boron nitride (BN) in F-43m, B_N, charge -1, spin 1/2, about C3v symmetry, nucleus: B with 3 N at 1.55 Å and 1 B at 1.73 Å, 1.73 Å from the atom with the most spin
functional: DD-PBE0 on HSE06 geometries
¹¹B isotropic HFCC: 174 MHz
b(¹¹B) (A∥ = a + 2b): 29.4 MHz
e²qQ/h for ¹¹B: 0.04 MHz
Voronoi atomic spin population ρ: 0.313 electrons

sinoite (disilicon dinitride oxide), O_N-B_Si associate, charge -1, spin 1/2, about C1 symmetry, nucleus: B with 1 O at 1.44 Å, 2 N at 1.54 Å and 1 Si at 2.27 Å, part of the defect and with the most spin
functional: HSE06
remark: this charge is never the stable one; in a test radical the isotropic part was over 25% off the all-electron value
¹¹B isotropic HFCC: 127 MHz
b(¹¹B) (A∥ = a + 2b): 33.5 MHz